Calculated properties

compound  case  method  remark  quadrupole coupling C_Q of ⁶⁷Zn [MHz]
low-density a-InGaZnO4 model with ρ = 5.24 g·cm⁻³  Zn atom (bonded to 4 O at 1.88 to 2.37 Å), pristine structure from quench run 7  LAK on r²SCAN geometries  such values missed their lab check; a learned potential made the glass  50.6